Calculated properties

| compound | space group | case | theory | cell volume per atom [A^3/atom] |
|---|---|---|---|---|
| Al5CoMn4 | #123 | +1% (001) biaxial strain | r2SCAN meta-GGA | 13.1 |
| PtTaSe4 | #10 | at a pressure of 1 GPa | rev-vdW-DF2 | 22.0 |
| Mg2Cd3S3Te2 | #119 | - | DFT (PBEsol) | 27.6 |
| Hf4SnS3Se7 | P3m1 | +1.6% uniaxial strain along [1-100] | PET-MAD-S 1.6+D3(BJ) (machine-learned potential) | 24.7 |
| Cu2Pt3Mo | #123 | -0.5% (001) biaxial strain | DFT (PBEsol) | 13.7 |
| C5H10N2Te2 | #15 | at a pressure of 6 GPa | r²SCAN+rVV10 | 8.5 |
| BiAgPdBaSb | #28 | at a pressure of 1.5 GPa | DFT (PBEsol) | 25.2 |
| Ni4GeSi3 | #99 | - | HSE06 hybrid DFT | 11.7 |
| C4H12Br4FeP | #216 | +2% (001) biaxial strain | r²SCAN+D3(BJ) | 15.5 |
| C6Cl6 | P21/c | - | PET-MAD-S 1.6+D3(BJ) (machine-learned potential) | 18.4 |
| TiNbMo14 | Cmmm | -1.5% uniaxial strain along [001] | DFT (PBEsol) | 15.4 |
| NbU2 | #139 | - | MACE-MPA-0 (machine-learned potential) | 19.5 |
| AuFe4Ti5 | #123 | - | r2SCAN meta-GGA | 13.5 |
| TiGeO4 | #65 | - | SCAN | 9.9 |
| BeMgSe2 | #122 | - | DFT (PBEsol) | 21.1 |
| SbNiCl6 | R-3 | at 3 GPa | DFT (PBEsol) | 20.8 |